Simulation summary

PBEsol, with HSE06's band energies run on chalcopyrite SnBeAs2 finished: weighted hole mobility, the mobility times the density-of-states mass to the power 3/2 = 120 cm²/(V s), hole mobility in the basal plane, where the crystal is tetragonal, trigonal or hexagonal = 810 cm²/(V s)
PBEsol, with HSE06's band energies run on ilmenite-type magnesium metagermanate finished: weighted hole mobility, the mobility times the density-of-states mass to the power 3/2 = 160 cm²/(V s), hole mobility in the basal plane, where the crystal is tetragonal, trigonal or hexagonal = 7 cm²/(V s)
PBEsol, with HSE06's band energies run on TlSbO3 (space group No. 148) finished: weighted hole mobility, the mobility times the density-of-states mass to the power 3/2 = 19 cm²/(V s), hole mobility in the basal plane, where the crystal is tetragonal, trigonal or hexagonal = 21 cm²/(V s)
PBEsol, with HSE06's band energies run on BeZnO2 (space group No. 122) finished: weighted hole mobility, the mobility times the density-of-states mass to the power 3/2 = 40 cm²/(V s), hole mobility in the basal plane, where the crystal is tetragonal, trigonal or hexagonal = 13 cm²/(V s)